r2SCAN meta-GGA gives ScHf3 (Imm2) an interband contribution to ε2 at 0.5 eV of 43, an interband contribution to ε2 at 0.75 eV of 41, an interband contribution to ε2 at 1 eV of 37, an interband contribution to ε2 at 1.25 eV of 26, an interband contribution to ε2 at 1.5 eV of 22 and an interband contribution to ε2 at 2 eV of 21.

r2SCAN meta-GGA gives Tb6Mn23 (Fm-3m) a PDOS(EF) of terbium 5d orbitals per eV per atom of Tb of 0.56 and a PDOS(EF) of manganese 3d orbitals per eV per atom of Mn of 0.25.

r²SCAN+rVV10 predicts that Cs2NaPuBr6 (Fm-3m) has an effective mass of electrons of 47.00 m₀.

r2SCAN meta-GGA predicts that W4Mo5Cr (P4/mmm) has a mean Bader atomic volume of tungsten of 16.4 Å3, a mean Bader atomic volume of molybdenum of 15.2 Å3 and a mean Bader atomic volume of chromium of 11.9 Å3.

r²SCAN+rVV10 predicts that B2 thallium(I) bromide has a calculated bandgap energy of 2.2 eV. In experiments on it, the band gap is 2.8 eV.

r2SCAN meta-GGA gives Hf2GaBi3 (P-4m2) an abs(CQ) for Ga of 45.0 MHz and a highest-frequency Ga NQR line of 22.5 MHz.

r2SCAN meta-GGA gives AlTeS2 (R-3m) a density of states at the Fermi energy of 0.27 per eV per atom.

r2SCAN meta-GGA predicts that CoNiGe2 (Pmc2_1) has a highest spin moment in any atom-centred sphere of 0.33 Bohr magnetons.

r2SCAN meta-GGA predicts that Sm3Ru2Ge2 (Pbcm) has a minimum Ru–Ge interatomic distance of 2.53 Å and a minimum Sm–Ru interatomic distance of 2.86 Å.

r2SCAN meta-GGA predicts that Li2ScSbO (P4/mmm) has an interband contribution to ε2 at 3 eV of 9.3 and an interband contribution to ε2 at 5 eV of 6.3.

r²SCAN+rVV10 gives C14H12F2O8Zn (C2/c) a volume of 9 Å³ per atom.

r2SCAN meta-GGA gives Cs2CuAuH6 (I4/mmm) an effective mass of electrons of 0.56 m₀.

r²SCAN+rVV10 gives Cs4Pr3BiS8 (R-3m) a mh (∥ ab) of 1.0 m₀ and a hole effective mass along the c axis of 4.2 m₀.

r2SCAN meta-GGA predicts that HfMn6Co6 (Immm) has a Js of 2.06 T and a spin polarization at the Fermi level of -49 %.

r2SCAN meta-GGA predicts that PdPt (Pmmn) has a PDOS(EF) of palladium 4d orbitals per eV per atom of Pd of 1.22 and a PDOS(EF) of platinum 5d orbitals per eV per atom of Pt of 1.32.

r²SCAN+U gives CsPuBr2Cl6 (P-1) a total magnetic moment per atom of 0.3 Bohr magnetons per atom.